Computed values

ordered W$_{0.25}$Mo$_{0.75}$O$_3$ [Pm, No. 6], -1.2% [100] uniaxial strain; rev-vdW-DF2; calculated electronic band gap: 1.07 eV